When YAg₃Si₂O₇ in P6₃/m, No. 176 is calculated with r2SCAN meta-GGA, the electron density-of-states effective mass is 0.46 mₑ, the m*_DOS,h is 13.29 mₑ, the closest approach in energy of the next band to the lowest conduction band in the vicinity of the CBM is 0.65 eV, the minimum directional electron effective mass is 0.45 mₑ, the electron effective mass in the heaviest direction is 0.50 mₑ and the energy of the lowest opposite-spin conduction state above the conduction band minimum is 0.00 eV. We ran r2SCAN meta-GGA on AuSi7(P2O7)8 in P-1 and found that its mean atomic volume is 11.7 Å³/atom. When Sr7PbCu16O24 in Pmmm is calculated with r2SCAN+U, the formation energy per atom is -1.50 eV atom⁻¹. When the (101) surface plane of Ca₄PrTb₃Al₄Te₁₆ in P1̄, No. 2 is calculated with r2SCAN+rVV10, the surface formation energy is 0.50 J/m^2. When Sc₅Sb₄Te in Immm, No. 71 is calculated with r2SCAN+rVV10, the magnetization M is 0.00 Bohr magnetons per atom. When FeAuSe₂ in Pna2₁, No. 33 is calculated with r2SCAN meta-GGA, the bulk elastic modulus is 29 GPa. We ran r2SCAN meta-GGA on a neutral O vacancy in Pb3HgRu4O14 in Pmna (O-rich) and found that its energy of formation is 0.48 eV. We ran r2SCAN meta-GGA on the (001) surface plane of CdSiI₂F₄ in I4̄, No. 82 and found that its surface formation energy is 0.01 J/m^2. We ran r2SCAN meta-GGA on Ba₃AlO₅ in I4/mcm, No. 140 and found that its contribution of {001} to the surface area of the equilibrium crystal shape (ECS) is 0.0 %. We ran r2SCAN meta-GGA on CoNi₇Si₁₆H in I4mm, No. 107 (treated as non-magnetic) and found that its mean atomic volume is 12.5 Å³/atom. When Zn₃WO₆ in Pa3̄, No. 205 is calculated with r2SCAN meta-GGA, the density is 6.55 g cm⁻³, the energy above the convex hull of competing phases is 69 meV per atom and the cohesive energy per atom is 4.81 eV atom⁻¹. We ran evGW0 on In₂Ga₃AlAs₆ in P1, No. 1 and found that its calculated band gap is 1.44 eV. We ran r2SCAN meta-GGA on the (0001) surface plane of dihafnium nitride in R3̄m, No. 166 and found that its E_vac − EF is 4.72 eV. When ZnGa₂Se₂S₂ in P4̄2₁m, No. 113 is calculated with r2SCAN meta-GGA, the bulk elastic modulus is 50 GPa. We ran r2SCAN meta-GGA on Ta2BeSi2 in P4/mbm and found that its magnetization M is 0.00 Bohr magnetons per atom. We ran r2SCAN meta-GGA on MnPdHg in P21/m and found that its density is 11.21 g cm⁻³, its cohesive energy per atom is 2.81 eV atom⁻¹ and its N(EF) is 0.335 per eV per atom.